[DFT (PBEsol)] intermetallic K4PtPd (No. 166), (11-20) surface plane, t_film = 5.4 Å: ionization potential = 2.76 eV
[rev-vdW-DF2] W2S3Se (Pmn21), sheet, 2 layers (remark: doubtful): mean electron mass = 0.52 electron masses
[HSE06 hybrid DFT] Mo2 Se1 Te3 (No. 156), neutral vacant selenium site, 24-atom simulation cell: computed widest gap near the Fermi level = 0.238 eV, computed gap between filled and empty levels = 0.238 eV
[DFT (PBEsol)] C40 VSi2, (0001) surface plane, t_film = 12.6 Å: surface energy = 2.39 J/m²
[DFT (PBE)] C2 Si1 Ta1 (No. 156), neutral tantalum self-interstitial, 36-atom simulation cell: largest shift of a host atom = 0.387 Å
[r2SCAN meta-GGA] Al2 As3 In2 P1 (No. 160), aluminum-site germanium (site 2 of 2), 1 out of 8: computed widest gap near the Fermi level = 0.229 eV, computed gap between filled and empty levels = 0.000 eV
[vdW-DF-cx] intermetallic V2MnCo (No. 123), (110) surface plane, t_film = 4.0 Å: net moment = 0.00 μB per atom
[MACE-MPA-0+D3(BJ) (machine-learned potential)] Cd1 Hg1 S2 Se2 Zn2 (No. 6): energy of formation = -0.56 eV per atom
[DFT (PBE)] intermetallic CoFe, film with its surfaces parallel to the (110) planes, slab thickness of about 12 Å: work function = 4.84 eV
[optB88-vdW] BaH2 (barium hydride) (No. 62), (010) surface plane, t_film = 10.3 Å: electron affinity = 1.31 eV
[DFT (PBEsol)] C6 Hf1 Mo2 Ta2 W1 (No. 6): volume = 10.8 Å³ per atom
[r2SCAN meta-GGA] Ba2ZrTiO6 (barium zirconium titanium oxide) (No. 123): energy of formation = -3.51 eV per atom